Computed values

At the PW91 level, the (111) surface of nickel diarsenide (Fm-3m) (6.7 Å thick layer) (remark: doubtful) shows a density of states within about 0.2 eV of the Fermi level of 0.313 states/eV per atom.
According to r2SCAN+D3(BJ), the (110) surface of CdHf (P4/nmm) (6.4 Å thick layer) (remark: doubtful) has a density of states within about 0.2 eV of the Fermi level of 1.079 states/eV per atom.
At the DFT-PBE level, the (100) surface of D022 Pt3V (I4/mmm) (5.8 Å thick layer) shows a density of states within about 0.2 eV of the Fermi level of 1.166 states/eV per atom, a spin polarisation near the Fermi level of 48.37 % and a largest spin moment on one atom of 1.982 μB.
According to RPBE, the (001) surface of CoCu5 (P2/m) (18.5 Å film) has a density of states within about 0.2 eV of the Fermi level of 0.648 states/eV per atom, a spin polarisation near the Fermi level of -48.86 % and a largest spin moment on one atom of 1.454 μB.
According to DFT-PBEsol, a (100) surface slab of vanadium(IV) oxide (thickness ≈ 11 Å) has a density of states within about 0.2 eV of the Fermi level of 0.472 states/eV per atom, a spin polarisation near the Fermi level of 81.77 % and a largest spin moment on one atom of 0.912 μB.
According to PW91, the (0001) surface of C40 niobium disilicide (P6222) (4.4 Å thick layer) has a density of states within about 0.2 eV of the Fermi level of 0.555 states/eV per atom.
At the DFT-PBE level, the (001) surface of TaHf2C3 (I4/mmm) (20.4 Å thick layer) shows a density of states within about 0.2 eV of the Fermi level of 0.193 states/eV per atom.
At the DFT-PBE level, LaB6 (Pm-3m) shows a density of states within about 0.2 eV of the Fermi level of 0.133 states/eV per atom.
According to DFT-PBE, the (110) surface of L10 MnGa (P4/mmm) (9.6 Å film) has a density of states within about 0.2 eV of the Fermi level of 0.677 states/eV per atom, a spin polarisation near the Fermi level of -11.81 % and a largest spin moment on one atom of 3.152 μB.
At the DFT-PBEsol level, A-type dicerium trioxide (remark: doubtful) shows a density of states within about 0.2 eV of the Fermi level of 1.701 states/eV per atom.
At the DFT-PBE level, the (110) surface of TaScGe4 (F222) (6.7 Å thick layer) shows a density of states within about 0.2 eV of the Fermi level of 0.467 states/eV per atom.
According to r2SCAN+D3(BJ), a sheet of SnSTe (P3m1) (4 layers) has a density of states within about 0.2 eV of the Fermi level of 0.262 states/eV per atom.
According to DFT-PBEsol, the (100) surface of CaBGeP (P4/nmm) (8.0 Å film) (remark: doubtful) has a density of states within about 0.2 eV of the Fermi level of 0.274 states/eV per atom.
At the DFT-r2SCAN level, the (110) surface of NiCoGeSi (Pmm2) (8.9 Å thick layer) (remark: doubtful: the cells may differ in a second way, such as a distortion that only some of them made, so their differences needn't come from the stated change) shows a density of states within about 0.2 eV of the Fermi level of 0.621 states/eV per atom.
At the DFT-r2SCAN level, ZnMgSe2 (P4/mmm) (remark: doubtful) shows a density of states within about 0.2 eV of the Fermi level of 0.072 states/eV per atom.
According to DFT-PBEsol, PbZnNP (P3m1) has a density of states within about 0.2 eV of the Fermi level of 0.350 states/eV per atom and a mean Fermi velocity of 3.600 10⁵ m/s.